{"formula": "pristine W(110)", "case": "reaction MoO2Cl2 → MoOCl2* + O* at a full inhibitor layer of ethanol (bound by EtOH → C2H5O* + ½ H2; 6.7 per nm²), less one molecule per cell,, supercell area of 1.48 nm²", "xc": "optB88-vdW//r²SCAN+rVV10", "remark": "not checked against measurements; the reference layer relaxed to a lower form; the top may be a constrained point on the way into the layer; the top of the way in, as none of the reaction's own was located", "transition-state level, with the zero of energy at the separated reactants [eV]": -0.92, "TS energy on the inhibited surface relative to that on the uninhibited surface, each at its best site [eV]": 3.37}
{"formula": "pristine Ru(0001)", "case": "reaction CCTBA → C12H9Co2O6* + H* (by C-H scission; CCTBA = dicobalt hexacarbonyl tert-butylacetylene) at a full inhibitor layer of aniline (bound by aniline → C6H6N* + ½ H2; 1.9 per nm²), less one molecule per cell,, supercell area of 1.57 nm²", "xc": "r²SCAN+rVV10", "remark": "not checked against measurements", "transition-state level, with the zero of energy at the separated reactants [eV]": -7.43, "reaction barrier from the adsorbed state [eV]": 0.11, "TS energy on the inhibited surface relative to that on the uninhibited surface, each at its best site [eV]": -0.40, "reaction energy from the separated reactants to the adsorbed products [eV]": -8.15}
{"formula": "pristine Cu(111)", "case": "reaction Hf(MeCp)2Me2 → C14H19Hf* + H* (by C-H scission; Hf(MeCp)2Me2 = dimethylbis(methylcyclopentadienyl)hafnium) at a full inhibitor layer of butanethiol (bound by BuSH → C4H9S* + ½ H2; 6.1 per nm²), less one molecule per cell,, supercell area of 1.48 nm²", "xc": "optB88-vdW//r²SCAN+rVV10", "remark": "not checked against measurements; an unconfirmed saddle", "transition-state level, with the zero of energy at the separated reactants [eV]": 2.24, "reaction barrier from the adsorbed state [eV]": 3.16, "TS energy on the inhibited surface relative to that on the uninhibited surface, each at its best site [eV]": 1.75}
{"formula": "non-crystalline HfO2 with 6.7 surface OH groups per square nanometer", "case": "reaction O-H* + HfCl4 → O-HfCl3* + HCl at a full inhibitor layer of pinacolborane (bound by HBpin + H* → BC6H12O2* + H2; 3.3 per nm²), supercell area of 1.19 nm²", "xc": "ωB97M-V//r²SCAN+rVV10", "remark": "not checked against measurements; from a constrained structure, not a true saddle; one patch of a glass that a learned potential made; the true top may be higher", "transition-state level, with the zero of energy at the separated reactants [eV]": 1.20, "reaction barrier from the adsorbed state [eV]": 1.70, "TS energy on the inhibited surface relative to that on the uninhibited surface, each at its best site [eV]": 2.81}
{"formula": "α-cristobalite SiO2(101) with 4.9 single silanols per nm²", "case": "reaction O-H* + MoCl5 → O-MoCl4* + HCl at a full inhibitor layer of (dimethylamino)trimethylsilane (bound by SiMe3(NMe2) + H* → SiC3H9* + C2H7N; 2.5 per nm²), less one molecule per cell,, 1.63 nm² cell", "xc": "optB88-vdW//r²SCAN+rVV10", "remark": "not checked against measurements; an unconfirmed saddle", "transition-state level, with the zero of energy at the separated reactants [eV]": -0.35, "reaction barrier from the adsorbed state [eV]": 0.63, "TS energy on the inhibited surface relative to that on the uninhibited surface, each at its best site [eV]": 0.68}
{"formula": "clean (100) surface of TiN", "case": "reaction [C7H5O2]* + MoCl5 → Cl* + [C7H5O2]MoCl4* at a full inhibitor layer of benzoic acid (bound by PhCOOH → C7H5O2* + ½ H2; 5.6 per nm²), supercell area of 1.78 nm²", "xc": "rev-vdW-DF2//r²SCAN+rVV10", "remark": "not checked against measurements; from a constrained structure, not a true saddle; its electronic state is in doubt", "transition-state level, with the zero of energy at the separated reactants [eV]": 8.03}
{"formula": "hydroxylated rutile SnO2(110) carrying 4.7 terminal OH per nm² and 4.7 bridging OH per nm²", "case": "reaction O-H* + MoO2Cl2 → O-MoO2Cl* + HCl at a full inhibitor layer of (dimethylamino)trimethylsilane (bound by SiMe3(NMe2) + H* → SiC3H9* + C2H7N; 2.3 per nm²), supercell area of 1.29 nm²", "xc": "r²SCAN+rVV10", "remark": "not checked against measurements; from a constrained structure, not a true saddle; sensitive to the slab's thickness; the products lie above the transition state", "transition-state level, with the zero of energy at the separated reactants [eV]": 0.28, "TS energy on the inhibited surface relative to that on the uninhibited surface, each at its best site [eV]": 0.60}
{"formula": "bare CoSi2(111), ending in a Si-Co-Si trilayer", "case": "reaction Hf(NMe2)4 → Hf(NMe2)3* + NMe2* (Hf(NMe2)4 = tetrakis(dimethylamido)hafnium) at a full inhibitor layer of aniline (bound by aniline → C6H6N* + H*; 3.6 per nm²), less one molecule per cell,, 1.10 nm² cell", "xc": "rev-vdW-DF2//r²SCAN+rVV10", "remark": "not checked against measurements; from a constrained structure, not a true saddle", "transition-state level, with the zero of energy at the separated reactants [eV]": 1.96, "reaction barrier from the adsorbed state [eV]": 2.77, "TS energy on the inhibited surface relative to that on the uninhibited surface, each at its best site [eV]": 4.55}
{"formula": "amorphous Si3N4 with 4.3 F and 4.3 NH per nm²", "case": "reaction N-H* + Ru(EtCp)2 → N-Ru(EtCp)* + EtCpH (Ru(EtCp)2 = bis(ethylcyclopentadienyl)ruthenium), 1.16 nm² cell", "xc": "optB88-vdW//r²SCAN+rVV10", "remark": "r2SCAN+rVV10 missed its lab check on barriers; its edge-sharing tetrahedra may be unusually reactive; one patch of a glass that a learned potential made; the slab has a lower form", "transition-state level, with the zero of energy at the separated reactants [eV]": 1.37}
{"formula": "wurtzite CoO(0001) with 5.7 bridging OH per nm² (a model of cobalt's native oxide)", "case": "reaction [C6H6N]* + MoO2Cl2 → Cl* + [C6H6N]MoO2Cl at a full inhibitor layer of aniline (bound by aniline + OH* → C6H6N* + H2O; 3.6 per nm²), less one molecule per cell,, 1.40 nm² cell", "xc": "r²SCAN+rVV10", "remark": "not checked against measurements; an unconfirmed saddle", "transition-state level, with the zero of energy at the separated reactants [eV]": -1.77, "reaction barrier from the adsorbed state [eV]": 0.47}
{"formula": "amorphous MoO3 with 4.1 OH per nm² (a model of molybdenum's native oxide), carrying the product of Mo(cht)(CO)3 → Mo(cht)(CO)2* + CO", "case": "reaction Mo(cht)(CO)2* + H2 → MoH(cht)(CO)2* + H* (with that H on an atom that held the fragment), supercell area of 1.46 nm²", "xc": "r²SCAN+rVV10", "remark": "not checked against measurements; a higher saddle may lie on the way; a lower path may exist; a spin crossing wasn't calculated; one patch of a glass that a learned potential made; the precursor's own reaction is doubtful; the reference surface relaxed to a lower form; the surface rearranged as it relaxed", "transition-state level, with the zero of energy at the separated reactants [eV]": 1.64}
{"formula": "pristine Co(0001)", "case": "reaction [C4H7O]* + MoO2Cl2 → Cl* + [C4H7O]MoO2Cl* at a full inhibitor layer of butanal (bound by butanal → C4H7O* + ½ H2; 6.1 per nm²), less one molecule per cell,, supercell area of 1.47 nm²", "xc": "r²SCAN+rVV10", "remark": "not checked against measurements; the reference layer relaxed to a lower form; the top may be a constrained point on the way into the layer", "transition-state level, with the zero of energy at the separated reactants [eV]": -0.04}